DFT (r2SCAN) predicts that CuPt₂Zr (Pmmn, #59) has an E_form of -0.9 eV/atom.
HSEsol gives ThTe₂Se (P2₁/m, #11) an E_form of -1.3 eV/atom.
hybrid DFT (HSE06) predicts that Al₂O₃ (Pbcn, #60) has an E_form of -3.1 eV/atom. When Al2O3 (phase not stated) is measured, the formation enthalpy is -1676 kJ/mol (298.15 K).
hybrid DFT (HSE06) predicts that FeMoS₃O₁₂ (R-3, #148) has an E_form of -1.5 eV/atom.
DFT (PBE) gives Hf2B2C (R-3m) an E_form of -0.9 eV/atom.
DFT (r2SCAN) predicts that AlGd₃O₆ (Cmc2₁, #36) has an E_form of -3.6 eV/atom.
DFT (PBE) predicts that LuCsS₂ (P6₃/mmc, #194) has an E_form of -1.8 eV/atom.
DFT (r2SCAN) gives BaC₂N₂ (Pnma, #62) an E_form of -0.5 eV/atom. In experiments on BaC2N2 (phase not stated), the formation enthalpy is -48 kcal/mol (298 K).
DFT (r2SCAN) gives BaPrNiO4 (Amm2) an E_form of -2.5 eV/atom.
r²SCAN+D4 gives TaI4Br (Pmmn) an E_form of -0.6 eV/atom.
DFT (r2SCAN) predicts that SrAuAl2Ge (I4mm) has an E_form of -0.6 eV/atom.
DFT (r2SCAN) gives TcHfP (P-62m, #189) an E_form of -1.1 eV/atom.